{"compound": "trigonal scandium oxysulfide", "space_group": "P-3m1, trigonal", "method": "r2SCAN", "Sc–O nearest-neighbor distance [Å]": 2.11, "Sc–S nearest-neighbor distance [Å]": 2.72}
{"compound": "orthorhombic K3EuSi3O8(OH)2", "space_group": "Pnma, orthorhombic", "method": "r2SCAN", "rate of change of the band gap with pressure [meV/GPa]": 11.7, "computed volume deformation potential of the band gap a_V [eV]": -0.56, "computed dE_g^dir/d ln V [eV]": -0.37, "log-log slope of magnetic moment versus volume": 0.05, "bulk modulus [GPa]": 47.8}
{"compound": "LaNi2GaP", "space_group": "P4/nmm", "method": "r2SCAN", "11 component of the elastic stiffness tensor in Voigt notation [GPa]": 210, "12 component of the elastic stiffness tensor in Voigt notation [GPa]": 72.5, "13 component of the elastic stiffness tensor in Voigt notation [GPa]": 103, "33 component of the elastic stiffness tensor in Voigt notation [GPa]": 191, "44 component of the elastic stiffness tensor in Voigt notation [GPa]": 81.0, "66 component of the elastic stiffness tensor in Voigt notation [GPa]": 45.6}
{"compound": "Ba3(SH)4S", "space_group": "P-3m1", "method": "r2SCAN+rVV10", "electron density-of-states effective mass [m₀]": 2.1, "electron effective density of states (Nc) at 300 K [cm⁻³]": 7.8e+19, "energy of the next conduction band above the lowest one [eV]": 0.52, "hole mass [m₀]": 2.7, "density-of-states mass m_d* for holes [m₀]": 3.9, "N_v at 300 K [cm⁻³]": 2e+20}
{"compound": "orthorhombic HfAuZn2", "space_group": "Cmcm, orthorhombic", "method": "r2SCAN", "reflectivity for light of wavelength 450 nm [%]": 49, "reflectivity for light of wavelength 550 nm [%]": 51, "reflectivity for light of wavelength 633 nm [%]": 53, "reflectivity for light of wavelength 650 nm [%]": 54}
{"compound": "monoclinic CsRb2NpF6", "space_group": "C2/m, monoclinic", "method": "r2SCAN", "magnetic moment [Bohr magnetons per atom]": 0.40}
{"compound": "Rb2SrUSe4", "space_group": "P2/m", "method": "r2SCAN+rVV10", "electric field gradient (EFG) V_zz at strontium nuclei [×10²¹ V/m²]": 2.69, "η_Q(Sr)": 0.75, "absolute value of the nuclear quadrupole coupling constant of strontium [MHz]": 19.8, "Sr NQR frequency ν_NQR (highest line) [MHz]": 3.15}
{"compound": "monoclinic Ag3RuBr6Cl2", "space_group": "C2/m, monoclinic", "method": "HSE06", "computed band-gap energy [eV]": 0.00}